{"compound": "Bi3 Mo2 O12 Sb1", "space_group": "#1", "system": "temperature: 900, doping: 19", "method": "a constant relaxation time in r2SCAN with spin-orbit coupling", "CRTA Seebeck coefficient α at 900 K for 10¹⁹ cm⁻³ electron doping [uV/K]": -522, "p-type Seebeck coefficient S (10¹⁹ cm⁻³, 900 K, CRTA) [uV/K]": 550}
{"compound": "luzonite Ga0.75Al0.25As", "method": "r²SCAN", "mean atomic volume [Å³/atom]": 22.8}
{"compound": "Ge2 K1 O9 V3", "space_group": "#194", "method": "r2SCAN+U, with HSE06's ε∞", "highest Γ-point phonon frequency including LO–TO splitting [1/cm]": 1021, "refractive index for light polarised along the slowest principal axis": 1.91}
{"compound": "N2 Pr1 Zr1", "space_group": "#166", "method": "r²SCAN", "enthalpy of formation [eV/atom]": -1.74}
{"compound": "Cd1 Pb3 Se4", "space_group": "#166", "system": "temperature: 600, bands: hse06, carriers: electrons, doping: 19", "method": "strained cells' levels (r2SCAN, without spin-orbit coupling)", "conduction-band deformation potential [eV]": 2.5}
{"compound": "(0001) Ba1 O6 Te1 Zr1 surface", "space_group": "#163", "method": "r²SCAN", "ionization energy [eV]": 4.76}
{"compound": "(110) In1 Ni6 Sc12 surface", "space_group": "#204", "method": "r²SCAN", "work function φ [eV]": 3.76}
{"compound": "wurtzite-stannite Cu2MgSiS4", "method": "r²SCAN", "enthalpy of formation [eV/atom]": -0.85}